Simulation summary

RbSnAsSe₃ (Cm)
functional: r2SCAN+rVV10
cell volume per atom: 31.8 Å³ per atom

TlSrPbTaO₆ (P2₁)
functional: r²SCAN
high-frequency dielectric constant ε∞ (r2SCAN): 5.37

baddeleyite-type scandium oxyfluoride
functional: r2SCAN+rVV10
magnetic moment: 0.00 Bohr magnetons per atom

Dy₂CoRuO₆ (P2₁/c)
functional: r²SCAN
E_f: -2.57 eV per atom